GFN1-xTB (tight binding) run on wurtzite GaP (P63mc), +4.5% biaxial strain in the (11-20) plane finished: elastic strain energy = 38.19 meV atom⁻¹, mean in-plane stress (negative in compression) = 5.661 GPa
SevenNet-l3i5+D3(BJ) (machine-learned potential) run on orthorhombic bismuth tantalate (BiTaO4) (No. 36), +1.5% uniaxial strain along [100] finished: elastic strain energy = 3.252 meV atom⁻¹, uniaxial stress σ (positive in tension) = 4.952 GPa
PBE run on tetragonal Cd2ZnSe3 (No. 119), -2% biaxial strain in the (001) plane finished: perpendicular strain ε⊥ along the (001) normal = 2.503 %
PBEsol run on Sr2AlTaO6 (P4/mmm), +1% uniaxial strain along [100], other dimensions held finished: elastic strain energy = 1.195 meV atom⁻¹, uniaxial stress σ (positive in tension) = 3.628 GPa